transition state for the gas-phase ligand-exchange reaction Ga(CH$_3$)$_3$ + GeH$_4$ → GaH(CH$_3$)$_2$ + GeH$_3$CH$_3$, singlet pathway
functional: ωB97X-D3(BJ)
interatomic distance R(Ga-C) of the cleaving bond: 2.16 angstrom
MBO(Ga–C) for the breaking bond: 0.57
interatomic distance R(Ge-H) of the cleaving bond: 1.83 angstrom
MBO(Ge–H) for the breaking bond: 0.39
length of the forming Ga–H bond: 1.67 angstrom
forming-bond Ga-H Mayer BO: 0.49

H diffusion along the coincidence interface of Mo(110) with TiN(001), 12:10 supercell match, relative rotation 26.2°, with the strain (-1.9% and -4.1%) applied to TiN
functional: r²SCAN
remark: this method missed its lab check; an idealized interface
activation energy for diffusion along [$\bar{1}$11] (including any defect formation energy): 0.57 eV
activation energy for diffusion along [1$\bar{1}$2] (including any defect formation energy): 0.57 eV
minimum activation energy over directions, referenced to bulk diffusion: 0.40 eV
segregation-corrected activation energy difference, Q$_{gb}$ + E$_{seg}$ − Q$_{bulk}$ (easiest direction): -0.54 eV

a single Al adatom on Ir(100)
functional: PBEsol
remark: the same calculation in r2SCAN+rVV10 missed its lab check on metal adatoms
atomic adsorption energy with respect to the isolated atom (negative means binding): -5.888 eV

α-quartz silicon(IV) oxide (P3$_2$21), complex of a Mg dopant on a Si site and a Ge dopant on a Si site, charge -1, spin 1/2, about C1 symmetry, nucleus: Si with 4 O at 1.61 to 1.62 Å, 5.78 Å from the atom with the most spin
functional: HSE06
remark: HSE06, which gave the structure, may spread the hole too far
∫(ρ↑ − ρ↓) dV over the atom's Voronoi cell: 0.000 electrons